With HISS, we obtain for defect complex of an oxygen vacancy and an added chlorine atom near the a-La$_{2}$O$_{3}$/a-SiO$_{2}$ heterointerface (z = 0.5 Å into amorphous La$_{2}$O$_{3}$, with z = 0 at interface 1) (remark: one site in one model; not checked against measurements) an energy required to remove the Cl atom to a free neutral atom at fixed defect charge +1 of 4.02 eV and a detachment energy of chlorine as a free atom when the Fermi level lies at midgap of amorphous La$_{2}$O$_{3}$ of 3.98 eV.